DFT results

HSE06 with spin-orbit coupling where it matters, at 300 K gives VHgAg₃O₄ (#1) (carriers: holes) a density-of-states mass of the holes in HSE06 of 0.97 mₑ. HSE06 with spin-orbit coupling where it matters, at 300 K gives ZnSiAs₂ (#26) (carriers: holes) a density-of-states mass of the holes in HSE06 of 0.43 mₑ. HSE06 with spin-orbit coupling where it matters, at 300 K predicts that AlBeB (#216) has a density-of-states mass of the holes in HSE06 of 1.26 mₑ. HSE06 with spin-orbit coupling where it matters, at 300 K predicts that ZnGa2SnN4 (I-4) has a density-of-states mass of the holes in HSE06 of 1.95 mₑ.